Within r2SCAN meta-GGA, BaCu2Sb2Se6 (P-1, triclinic) is found to have an electron band mass of 0.41 mₑ.

Within DFT (PBEsol), the (11-20) surface of MnCoGe (P63/mmc) (6.0 Å film) is found to have a near-Fermi-level density of states (DOS, window half-width ≈ 0.2 eV) of 0.936 states/eV per atom and a largest local spin magnetic moment μ_spin of 2.777 μ_B.

Within r2SCAN+SOC, Sc3Ru3ZnGa8 (R3m) (middle pair) is found to have a near-Fermi-level density of states (DOS, window half-width ≈ 0.4 eV) of 0.367 states/eV per atom.

Y2NiF8 (1 1 0) (C2/m, monoclinic) (5.5 Å thick) was studied in r2SCAN+rVV10, where its IP equals 5.36 eV.

A phosphorus atom occupying a sulfur lattice site (P_S) (site 2 of 4) in Hf2S2SeTe (P1, triclinic) (site fraction 1/8) was studied in optB88-vdW (remark: doubtful: it includes the strain energy of another functional's geometry), where its substitution energy E_sub equals 2.28 eV.

Within r2SCAN meta-GGA, a nickel atom occupying a tin lattice site (Ni_Sn) in stannite-type Cu2HgSnTe4 (site fraction 1/4) (remark: doubtful: the k-mesh, or the interpolation on it, may be too coarse) is found to have a change in cell volume per atom of -3.465 %.

Within PET-OMat-S (machine-learned potential), a neutral Au-on-Rh antisite (site 1 of 2) in La5Rh2Au (Fmmm) (32-atom cell, from the pure elements) is found to have a defect formation enthalpy ΔHf of 0.18 eV.

A neutral vacant hafnium site (Va_Hf) in HfZr2MoC4 (R3m, rhombohedral) (32 atoms/cell) was studied in DFT (PBEsol), where its near-Fermi-level density of states (DOS, window half-width ≈ 0.4 eV) equals 0.363 states/eV per atom.

ordered Sb2Se1.5Te1.5 (Cm, monoclinic) was studied in rev-vdW-DF2, where its average volume per atom equals 30.0 Å3/atom.

Within r2SCAN+rVV10, an aluminum atom occupying a gallium lattice site (Al_Ga) in CrIrGa2 (Fm-3m, cubic) (site fraction 1/16) (remark: doubtful: it includes the strain energy of another functional's geometry) is found to have a substitution energy E_sub of -0.61 eV.

Within r2SCAN+D3(BJ)-ATM, a neutral vacant nitrogen site (Va_N) (site 4 of 8) in In6GaAlN8 (Cm, monoclinic) (32 atoms/cell) (remark: doubtful) is found to have a total magnetic moment per cell of 0.339 μ_B and a largest local spin magnetic moment μ_spin of 0.021 μ_B.

ordered WTe1.5Se1.5 (P-1, triclinic) was studied in rVV10, where its formation energy per atom equals -0.01 eV atom⁻¹.

Within HSE06 hybrid DFT, Hf2RhAl3 (R-3m, rhombohedral) is found to have a second-order elastic constant C33 of 302.6 GPa, a second-order elastic constant C44 of 102.6 GPa and a Poisson's ratio (Voigt–Reuss–Hill average) of 0.233.

Within DFT-LDA, Fe3Ni4 (1 1 0) (Immm, orthorhombic) (10.1 Å thick) is found to have a magnetic moment of 1.54 μB/atom.

Within r2SCAN meta-GGA, a cadmium atom occupying a copper lattice site (Cd_Cu) in MgCu2SnTe4 (P-42m, tetragonal) (6.25% Cd doping) is found to have a near-Fermi-level density of states (DOS, window half-width ≈ 0.4 eV) of 0.129 states/eV per atom.

Within r2SCAN+rVV10, a neutral vacant calcium site (Va_Ca) in CaFeOSe (Pnma, orthorhombic) (32 atoms/cell) is found to have a total magnetic moment per cell of 0.000 μ_B and a largest local spin magnetic moment μ_spin of 3.527 μ_B.